DFT results

InGaTeO6 (P321, no. 150) by G0W0 with the Bethe-Salpeter equation (from r²SCAN) → calculated optical band gap (G0W0-BSE) 3.98 eV, lowest zero-momentum exciton energy E_X (G0W0/BSE) 4.02 eV, calculated E_b of the optical-gap exciton 0.22 eV